DFT results

| crystal | system | method | remark | energy of the molecule beside the bond before it reacts (relative to the free gas and the empty glass) [eV] |
|---|---|---|---|---|
| amorphous Si4O5N2 | reaction Si-O + HBr → Si-Br + H-O of one molecule with one Si-O bond, at one 1.66 Å bond picked as typical, with the attacked Si bonded to 3 O and 1 N, and the leaving O to 2 Si at an angle of 93° to the bond | rev-vdW-DF2 on r2SCAN+rVV10 geometries | not checked against measurements; a learned potential made the glass | 1.39 |
| hydrogenated amorphous silicon carbide (SiC:H) with 42% H (modelled as Si40C44H60) | reaction Si-C + H2S → Si-SH + H-C of one molecule with one Si-C bond, at one 1.86 Å bond picked as typical, with the attacked Si bonded to 1 H and 3 C, and the leaving C to 4 Si at angles of 95°, 104° and 109° to the bond | PBE0-D3(BJ) on r2SCAN+rVV10 geometries | not checked against measurements; the glass is a bond-switching model | 0.27 |
| WO3 (amorphous) | reaction W-O + H2S → W-SH + H-O of one molecule with one W-O bond, for one representative 1.81 Å W–O bond, attacked W coordinated by 4 O, leaving O by 2 W, W–O–W angle 124° | r2SCAN+rVV10 | not checked against measurements; a learned potential made the glass; its cells are open ones, with large voids; the search is unsure in glasses with a metal | -0.52 |
| borosilicate glass with four B to 15 Si (modelled as Si30B8O72) | reaction Si-O + H2 → Si-H + H-O of one molecule with one Si-O bond, at one 1.62 Å bond picked as typical, with the attacked Si bonded to 4 O, and the leaving O to 2 Si at an angle of 136° to the bond | PBE0-D3(BJ) on r2SCAN+rVV10 geometries | not checked against measurements; the glass is a bond-switching model | 0.06 |
| amorphous Si52N56H16 (a model of Si-rich SiN:H at 13 at.% H concentration) | reaction Si-H + H2 → Si-H + H2 of one molecule with one Si-H bond, at one 1.49 Å bond picked for a low transition state, with the attacked Si bonded to 1 H, 2 N and 1 Si, and the leaving H to 1 Si | r2SCAN on r2SCAN+rVV10 geometries | not checked against measurements; the glass is a bond-switching model | 0.00 |
| OH-containing amorphous SiO2 (OH/Si molar ratio 1/6, cell composition Si36O75H6) | reaction Si-OH + HBr → Si-Br + H2O of one molecule with one Si-OH bond, one 1.62 Å bond chosen for a low-energy saddle point, first coordination shell 4 O around the attacked Si and 1 H + 1 Si around the leaving O, whose bond angle is 124° | r2SCAN on r2SCAN+rVV10 geometries | not checked against measurements; the glass is a bond-switching model | 0.23 |
| amorphous hydrogenated carbon (a-C:H) containing 36 at.% hydrogen (C96H54 model) | reaction C=C + HBr → C(Br)-CH of one molecule with one C=C bond, C=C bond length 1.32 Å (typical site), attacked C coordination 3 C, partner C coordination 3 C at angles of 116° and 126° to the bond | PBE0-D3(BJ) on r2SCAN+rVV10 geometries | not checked against measurements; the glass is a bond-switching model | -0.41 |
| CaMgSi2O6 (amorphous) | reaction Ca-O + NH3 → Ca-NH2 + H-O of one molecule with one Ca-O bond, for cleavage of one typical Ca–O bond of length 2.41 Å, Ca center bound to 7 O, departing O bound to 1 Si and 3 Ca, angles at O of 98°, 101° and 161° to the bond | rev-vdW-DF2 on r2SCAN+rVV10 geometries | not checked against measurements; a learned potential made the glass; other bonds change too; the search is unsure in glasses with a metal; includes a lasting rearrangement of the glass | 0.14 |
| As2Se3 (amorphous) | reaction As-Se + HCl → As-Cl + H-Se of one molecule with one As-Se bond, at one 2.43 Å bond selected for low transition-state and product energies, attacked As coordinated by 3 Se, leaving Se by 2 As, As–Se–As angle 88° | r2SCAN+rVV10 | not checked against measurements; a learned potential made the glass | -0.06 |
| amorphous SiO2 (densified) | reaction Si-O + H2 → Si-H + H-O of one molecule with one Si-O bond, for one representative 1.63 Å Si–O bond, attacked Si coordinated by 4 O, leaving O by 2 Si, Si–O–Si angle 131° | r2SCAN on r2SCAN+rVV10 geometries | not checked against measurements; the glass is a bond-switching model | 0.07 |
| H-free amorphous silicon oxycarbide with 9 at.% C (Si42C10O64 model) | reaction Si-C + CH3OH → Si-OCH3 + H-C of one molecule with one Si-C bond, for a representative 1.93 Å bond between the Si under attack (bound to 2 O, 2 C) and the leaving-group C (bound to 4 Si, at 109°, 113° and 117° to the bond) | rev-vdW-DF2 on r2SCAN+rVV10 geometries | not checked against measurements; the glass is a bond-switching model; other bonds change too | -0.70 |
| GeO2 (amorphous) | reaction Ge-O + HCl → Ge-Cl + H-O of one molecule with one Ge-O bond, single site chosen for a low-energy product: bond length 1.74 Å, Ge under attack with 4 O neighbors, departing O with 2 Ge neighbors and a bond angle of 136° | r2SCAN on r2SCAN+rVV10 geometries | not checked against measurements; a learned potential made the glass | -0.25 |